Computed values

PBE run on rock-salt lithium chloride [Fm3̄m] (remark: doubtful) finished: hole mass (harmonic mean over directions) = 1.179 m_e
PBEsol run on calcium magnesium antimonide CaMg₂Sb₂ [P3̄m1], (0001) biaxial strain, ε∥ = -1.5%, ε⊥ = 0 finished: hole mass (harmonic mean over directions) = 0.216 m_e, energy relative to the unstrained cell = 4.641 meV/atom, mean in-plane stress, positive in tension = -1.809 GPa
r2SCAN run on ZnSiO₃ (zinc metasilicate) [R3̄c] finished: hole mass (harmonic mean over directions) = 1.702 m_e
PBEsol run on ordered In₀.₅Al₀.₅N [R3̄m] (remark: doubtful) finished: hole mass (harmonic mean over directions) = 0.688 m_e
PBEsol run on ordered Cs₀.₅K₀.₅H [P4/mmm] finished: hole mass (harmonic mean over directions) = 0.645 m_e, shear modulus (Hill average) = 8.51 GPa, Young's modulus (Hill average) = 20.64 GPa, highest zone-centre vibration of the computed cell = 633.5 cm⁻¹, Poisson's ratio (Hill average) = 0.213, longitudinal speed of sound in a polycrystal = 2.962 km/s
PBEsol run on rock-salt PbTe [Fm-3m] finished: hole mass (harmonic mean over directions) = 0.093 m_e, shear modulus (Hill average) = 27.32 GPa, Young's modulus (Hill average) = 68.22 GPa, elastic constant C11 = 126.2 GPa, elastic constant C12 = 4.71 GPa, elastic constant C44 = 14.93 GPa [measured: hole mass 0.2 m_e (overall value), shear modulus 22 GPa (cubic, polycrystal, 293 K, isotropic average from single-crystal data), Young's modulus 56 GPa (cubic, 293 K, polycrystal average from single-crystal data), C11 108 GPa (NaCl structure, single crystal, 298 K, ultrasonic), C12 7.64 GPa (single crystal, 303.2 K), C44 13.22 GPa (rock salt, 300 K)]
r2SCAN run on rhombohedral sodium azide, P = 7.5 GPa finished: hole mass (harmonic mean over directions) = 1.743 m_e
PBE run on ScAl2N3 [P3m1] finished: hole mass (harmonic mean over directions) = 1.880 m_e